Compound & System & Functional & Remark & Ground-state charge state in the p-type limit (EF at the Si VBM) [e] & q(EF = EC), Si [e] \\
\hline
interstitial H near the interface of HfO2/SiO2 on Si(110) & 1.8 Å into the amorphous SiO2 from interface 1, the upper (110) face of Si against SiO2, bonded to 1 O at charge +1, bonded to 1 Hf + 1 Si at charge -1 & HSE06 & one site in one model; shallow levels aren't counted; its depth differs with its charge & 1 & -1 \\
regular Si-Si bond with 2 added Cl atoms near the SiO2/Si(001) interface, model 2 & at a depth of 1.9 Å in the Si from interface 1 & TASK & one site in one model; shallow levels aren't counted; the defect moves or rebonds away from this site; its depth differs with its charge & 0.00 & -1 \\